Computed values

With r²SCAN, we obtain for CsBeBrCl2 [Cc, monoclinic] a V/N of 31.4 Å3/atom.
With GGA-PBEsol, we obtain for ZnCd2Te3 [P3m1] a V/N of 32.0 Å3/atom.
With r²SCAN, we obtain for Ir3Ru [P4/mmm, tetragonal] a V/N of 14.0 Å3/atom.
With HSE, we obtain for ordered In0.75Al0.25As0.75Sb0.25 [Pmm2, orthorhombic] (under 1.5 GPa) a V/N of 27.7 Å3/atom.